Calculated properties

r2SCAN predicts that lithium tetrafluoroborate [Cmcm] has a lowest ω_opt(Γ) (< 0 if imaginary) of 62.55 cm^-1, an average high-frequency dielectric constant of 1.819 and a zero-frequency electronic refractive index (directional average) of 1.349.